Calculated properties

B2GP-PLYP-D3(BJ)//ωB97X-D3(BJ) predicts that the dissociation of SiFCl2I into SiCl2I and F in the gas phase (remark: not checked against measurements) has a ΔE_diss(0 K) of 6.36 eV.